Calculations on C₂H₄_ads → 2 CH₂_ads on IrSi(011) (Si-term., b < a < c) with harmonic transition-state theory on optB88-vdW//rev-vdW-DF2 (remark: the same calculation in rev-vdW-DF2 missed its lab check on barriers) yield a decadic logarithm of the forward rate coefficient in s⁻¹ at 200 °C of -2.9, a decadic logarithm of the forward rate coefficient in s⁻¹ at 300 °C of -0.1, a decadic logarithm of the forward rate coefficient in s⁻¹ at 400 °C of 1.8, a log10 of the reverse rate constant in s⁻¹ at 300 °C, per site at unit coverages of 3.1 and a base-10 logarithm of the reactive sticking coefficient at 300 °C of -8.2.